DFT results

TiRhCoZn (No. 216), neutral Rh antisite on the Co site (Rh(Co)), 32-atom host supercell by GGA-PBEsol → average displacement of first-nearest-neighbor atoms away from the defect site 0.036 Å, maximum host-atom displacement 0.037 Å